## short-circuited CoSi2(111)/Al0.67Sc0.33N(0001)/CoSi2(111) capacitor with a wurtzite film and Si-terminated electrodes, 8 cation planes thick, ordered alloy with zigzag chains of the rarer cation, fluorite-type CoSi2 strained to fit the film, abrupt single-domain model, polarized from bottom to top, with one N moved from the film's outermost layer into the electrode at the top interface, one per 83 Å², neutral cell
RPBE on r2SCAN+rVV10 geometries results
remark: not checked against measurements; an electrode reconstructed
energy with that N displaced into the electrode, relative to leaving it in place: 3.70 eV

## tetragonal copper dialuminide [I4/mcm], Cu on the Al site (CuAl)
RPBE + defect scattering theory results
remark: not checked against measurements
direction-averaged residual resistivity per atomic percent in the dilute limit: 2.19 μΩ cm per at.%

## Ru(dmbd)(CO) adsorbed on Al-terminated RuAl(100), dmbd: 2,3-dimethylbutadiene
RPBE//rev-vdW-DF2 results
remark: the same calculation in rev-vdW-DF2 missed its lab check
E_f (vs. Ru(s), CH4(g), H2O(g), H2(g)): 6.73 eV

## vacant O site in amorphous InGaZnO4 (3 K/ps quench), mean over 5 sites with 2 In + 1 Ga + 1 Zn around the O site, Fermi level at the conduction band minimum, against ½O2
DFT-HSE06 results
remark: a learned potential made the glass; not checked against measurements
formation energy in charge state +2: 3.43 eV

## bare AlN(10-10), surface N atom (bonded to 3 Al, and to C of the adsorbate; 0.2 Å above the adsorbate-free surface's top heavy atom) beside intact adsorbed acetylacetone (enol), coverage 1.08 per nm²
r2SCAN on r2SCAN+rVV10 geometries results
remark: at best metastable, as a reacted form is lower
net Bader charge of the nitrogen atom in the ground state: -1.88 e
final-state Bader charge of N, including the core-hole charge: -1.51 e

## O vacancy near the interface between amorphous Al2O3 and bixbyite In2O3(001), Al2O3 on top, 2.5 Å into the bixbyite In2O3 from interface 2, total charge +1, reaction: H in the O vacancy → the vacancy + H on a nearby anion
DFT-HSE06 results
remark: one path at one site in one model; the products have a lower arrangement; not checked against measurements
ETS − EFS: 0.77 eV
energy of reaction (final minus initial state): 1.00 eV

## gas-phase dissociative electron attachment e⁻ + HfMeCl2 → HfCl2 + CH3⁻
r2SCAN-D4//ωB97X-D3(BJ) results
remark: not checked against measurements
thermochemical threshold Eth(0 K): 3.32 eV

## Co(0001) with 1 ML of H in fcc hollow sites, reaction aniline → NHPh* + H* (by N-H scission), 0.84 nm² cell, gas at 10 Pa
transition-state theory on rev-vdW-DF2//r2SCAN+rVV10 results
remark: this method missed its lab check on sticking probabilities; assumes that the H is carried off
log10 of the net turnover frequency in s⁻¹ at 150 °C, neglecting competing reactions: -16.0
log10 of the net turnover frequency in s⁻¹ at 250 °C, neglecting competing reactions: -13.0
log10 of the net turnover frequency in s⁻¹ at 350 °C, neglecting competing reactions: -10.9
log10 of the net turnover frequency in s⁻¹ at 450 °C, neglecting competing reactions: -9.4

## the reaction HCOOH* + Cl* → HCOO* + HCl* on Ir(111)
optB88-vdW//rev-vdW-DF2 results
remark: not checked against measurements
reaction energy for separately adsorbed reactants and products: 0.48 eV

## substitutional Cu on the Ru site in amorphous Ru50Ti50, mean over sites
PBEsol on r2SCAN geometries results
remark: not checked against measurements; a learned potential made the glass; sites were chosen for an easy hop of the host's atom
binding energy of the solute–V_Ru pair at neighbouring sites (positive = bound): -0.16 eV
activation barrier for a jump into an adjacent vacant Ru site: 0.44 eV

## B4 zinc oxide, Mn in an interstitial position (Mn_{i}), with the pure elements as reservoirs
r2SCAN with HSE06 band edges results
remark: a lower state may be missing; not checked against measurements
defect formation energy E^f for a mid-gap Fermi level: 0.02 eV
energetically most favorable charge state, Fermi level halfway between VBM and CBM: 2 e

## c-indium oxide, Cu in an interstitial position (Cu_{i}), charge +1, no free-carrier scattering, 1e20 defects/cm³
PBEsol (partly with r2SCAN force constants) + T-matrix and Boltzmann transport results
remark: the same calculation in r2SCAN missed its lab check on dopants that give free carriers; the defect's scattering is probably a little low; rough, as an atom is too loosely held to be harmonic
kL (T = 200 K): 9.09 W/m-K
kL (T = 400 K): 5.57 W/m-K
kL (T = 600 K): 4.22 W/m-K